{"compound": "anatase TiO2 with 1 Te for Ti in 16 formula units", "system": "stress-free, space group P-4m2, the ideal anatase cell's axes a ≤ b", "method": "DFT-PBEsol", "remark": "the same calculation in r2SCAN+rVV10 missed its lab check; functionals give different space groups; the gap is narrow, which makes responses unsure", "ratio of the soft-mode dielectric strength to the ionic permittivity along a": 0.10, "ratio of the soft-mode dielectric strength to the ionic permittivity along b": 0.10, "relative weight of the soft mode in the phonon part of the permittivity (E ∥ c)": 0.10}